crystal & space group & case & theory & remark & result & experiment \\
\hline
cubic cadmium telluride & - & Sn$_\text{Cd}$, in its lowest form at each charge & HSE & not checked against measurements & (0/+1) thermodynamic transition level above the valence band edge 0.89 eV; pressure coefficient of the (+1/0) charge transition level with respect to the valence band edge 24 meV/GPa; d[E$_C$ − ε(+1/0)]/dP 62 meV/GPa & CdTe (F-43m): defect level below the conduction band = 0.85 eV (for Sn, deep donor, Cd site) \\
α-quartz silica & P3$_2$21 & P$_\text{Si}$–O$_\text{i}$ complex, net spin 0 μB at charge +1 and 1 μB at charge 0, in a metastable form at charge 0 & r²SCAN & this method missed its lab check & (0/+1) thermodynamic transition level above the valence band edge 1.74 eV; (0/+1) thermodynamic transition level below the conduction band edge 4.86 eV & - \\
zinc-blende ZnSe & - & Re$_\text{Zn}$ & r²SCAN with HSE06 band edges & spin-orbit coupling matters here, and is left out; less sure for a partly filled d or f shell; the host's gap may be too narrow & (+1/+2) thermodynamic transition level above the valence band edge 0.54 eV; (+1/+2) thermodynamic transition level below the conduction band edge 1.88 eV; (0/+1) thermodynamic transition level above the valence band edge 1.67 eV; (0/+1) thermodynamic transition level below the conduction band edge 0.75 eV & - \\
baddeleyite-type hafnium oxide & - & N$_\text{O}$–N$_\text{O}$ complex, on the O site with 4 Hf neighbours at a mean 2.20 Å and the O site with 4 Hf neighbours at a mean 2.20 Å, net spin 1 μB at charge -1 and 0 μB at charge -2, in a metastable form at charge -2 & HSE & one charge is never the lowest (negative U); the pair isn't bound at some charges & (−2/−1) thermodynamic transition level above the valence band edge 2.01 eV; (−2/−1) thermodynamic transition level below the conduction band edge 3.71 eV & - \\
rhombohedral lanthanum aluminate & - & Li$_\text{La}$ & HSE & r2SCAN misplaces the host's 4f levels; the host's gap may be too narrow & (−2/0) thermodynamic transition level above the valence band edge 0.74 eV; (−2/0) thermodynamic transition level below the conduction band edge 4.74 eV & - \\
alpha-alumina & - & Cu$_\text{Al}$, net spin 1 μB at charge +1 and 2 μB at charge 0 & DD-r²SCAN & - & (0/+1) thermodynamic transition level above the valence band edge 1.06 eV; (0/+1) thermodynamic transition level below the conduction band edge 9.09 eV & - \\
gallium aluminum nitride (GaAl$_7$N$_8$) & Cm & Pt$_\text{i}$, an ordered alloy & G0W0@r²SCAN + r²SCAN relaxation energies & a lower state may be missing; spin-orbit coupling matters here, and is left out; less sure for a partly filled d or f shell; the host's gap may be too narrow; not converged with the cell's size; not checked against measurements & (−2/−1) thermodynamic transition level above the valence band edge 5.02 eV & - \\
4H-silicon carbide & P6$_3$mc & complex formed by fluorine on the carbon site and vanadium on the silicon site, in its lowest form at each charge & HSE & its two charges lie on unlike sites or axes; not checked against measurements & (0/+2) thermodynamic transition level above the valence band edge 1.52 eV; pressure coefficient of the (+2/0) charge transition level with respect to the valence band edge 3 meV/GPa; d[E$_C$ − ε(+2/0)]/dP -1 meV/GPa & - \\
magnesium zinc oxide (MgZnO$_2$) & Pmc2$_1$ & Li$_\text{Mg}$, an ordered alloy & r²SCAN with HSE06 band edges + a polaron self-interaction correction & the host's gap may be too narrow; this method missed its lab check & (−1/0) thermodynamic transition level above the valence band edge 1.21 eV; (−1/0) thermodynamic transition level below the conduction band edge 2.66 eV & - \\
added Mo atom in a-La$_2$Si$_2$O$_7$ & - & mean over cells' lowest sites & r²SCAN & not checked against measurements; a learned potential made the glass & (+4/+5) thermodynamic transition level above the valence band edge 1.95 eV; (+3/+4) thermodynamic transition level above the valence band edge 2.82 eV; (+2/+3) thermodynamic transition level above the valence band edge 3.31 eV; (0/+2) thermodynamic transition level above the valence band edge 3.58 eV & - \\
rutile TiO2 & P42/mnm & vacancy of Ti, net spin 1 μB at charge -3 and 0 μB at charge -4 & HSE & one charge is never the lowest (negative U); an unsure charge correction; depends on the cell's size; the host itself traps this carrier about as well & (−4/−3) thermodynamic transition level above the valence band edge 0.31 eV; (−4/−3) thermodynamic transition level below the conduction band edge 3.11 eV & - \\
indium aluminum phosphide (InAl$_3$P$_4$) & P$\bar{4}$3m & Ir$_\text{In}$, an ordered alloy & DD-RSH-CAM & spin-orbit coupling matters here, and is left out; less sure for a partly filled d or f shell & (+1/+2) thermodynamic transition level above the valence band edge 0.41 eV; (+1/+2) thermodynamic transition level below the conduction band edge 2.14 eV; (0/+1) thermodynamic transition level above the valence band edge 1.03 eV; (0/+1) thermodynamic transition level below the conduction band edge 1.52 eV; (−1/0) thermodynamic transition level above the valence band edge 1.44 eV; (−1/0) thermodynamic transition level below the conduction band edge 1.11 eV & - \\
wurtzite gallium nitride & P6$_3$mc & Cd$_\text{Ga}$–Mg$_\text{Ga}$ complex, net spin 1 μB at charge -1 and 0 μB at charge -2 & DD-r²SCAN & the pair isn't bound at some charges & (−2/−1) thermodynamic transition level above the valence band edge 1.41 eV; (−2/−1) thermodynamic transition level below the conduction band edge 2.28 eV & - \\
tungsten trioxide & P2$_1$/c & Er$_\text{W}$ & HSE & the host's gap is unsure; 4f levels left out & (0/+1) thermodynamic transition level above the valence band edge 1.01 eV; (0/+1) thermodynamic transition level below the conduction band edge 2.16 eV & - \\
wurtzite zinc oxide & - & Ag$_\text{Zn}$–Li$_\text{Zn}$ complex, in its lowest form at each charge & DD-r²SCAN & the pair may not be bound; not checked against measurements & (−2/−1) thermodynamic transition level above the valence band edge 2.16 eV; pressure coefficient of the (-1/-2) charge transition level with respect to the valence band edge 8 meV/GPa; d[E$_C$ − ε(-1/-2)]/dP 7 meV/GPa & - \\
sinoite (disilicon dinitride oxide) & - & Sb$_\text{Si}$, net spin 1 μB at charge -2 and 0 μB at charge -3, in a metastable form at charge -2 & r²SCAN & one charge is never the lowest (negative U); the same atoms are lower as another defect; this method missed its lab check & (−3/−2) thermodynamic transition level above the valence band edge 4.57 eV; (−3/−2) thermodynamic transition level below the conduction band edge 1.05 eV & - \\